formula & system & method & remark & result \\
\hline
bare Au(111) substrate & ordered monolayer of the sulfonic acid C12H26O3S (R-SO3H → RSO3* + ½ H2, R = dodecyl), grafting density 4.58 molecules/nm², 1 per simulation cell & r²SCAN+rVV10 on rev-vdW-DF2 geometries & this kind of calculation missed its lab check; such changes were mostly too negative; without the herringbone reconstruction & WF shift vs. uncoated substrate -1.31 eV \\
clean AlN(10-10) surface & ordered monolayer of the thiol C11H22S (R-SH → RS* + H*, R = undec-10-enyl, H* on a surface anion), grafting density 2.59 molecules/nm², 2 per simulation cell & rev-vdW-DF2 & this kind of calculation missed its lab check; such changes were mostly too negative & work function shift ΔΦ on coating (vacuum-level step, excluding band bending) -0.57 eV \\
bare Rh(111) & ordered monolayer of the phosphonic acid C8H19O3P (R-PO(OH)2 → RPO3H* + ½ H2, R = octyl), 4.02 molecules per nm², 1 per cell & optB88-vdW on rev-vdW-DF2 geometries & this kind of calculation missed its lab check; such changes were mostly too negative; noisy by about 0.05 eV & WF shift vs. uncoated substrate -1.60 eV \\
bare Cu(100) & ordered monolayer of the thiol C6HF5S (R-SH → RS* + ½ H2, R = pentafluorophenyl), 3.16 molecules per nm², 2 per cell & r²SCAN+rVV10 on rev-vdW-DF2 geometries & this kind of calculation missed its lab check; without the metal adatoms that real thiolates bind; such changes were mostly too negative & WF shift vs. uncoated substrate 0.24 eV \\
bare Pt(111) substrate & ordered monolayer of the thiol C11H25NS (R-SH → RS* + ½ H2, R = 11-aminoundecyl), grafting density 3.75 molecules/nm², 1 per simulation cell & rev-vdW-DF2 & this kind of calculation missed its lab check; such changes were mostly too negative & WF shift vs. uncoated substrate -1.89 eV \\
bare Ir(111) & ordered monolayer of the carboxylic acid C7HF5O2 (R-COOH → RCOO* + ½ H2, R = pentafluorophenyl), 3.14 molecules per nm², 2 per cell & r²SCAN+rVV10 on rev-vdW-DF2 geometries & this kind of calculation missed its lab check; such changes were mostly too negative & WF shift vs. uncoated substrate -0.38 eV \\
clean rutile TiO2(110) & ordered monolayer of the amine C12H27N (R-NH2 → RNH2*, R = dodecyl), grafting density 3.49 molecules/nm², 2 per simulation cell & rev-vdW-DF2 & this kind of calculation missed its lab check; sensitive to the slab's thickness; such changes were mostly too negative & work function shift ΔΦ on coating (vacuum-level step, excluding band bending) -2.14 eV \\
bare Ag(111) substrate & ordered monolayer of the sulfonic acid C8H18O3S (R-SO3H → RSO3* + ½ H2, R = octyl), grafting density 4.63 molecules/nm², 1 per simulation cell & rev-vdW-DF2 & this kind of calculation missed its lab check; such changes were mostly too negative & WF shift vs. uncoated substrate -1.07 eV \\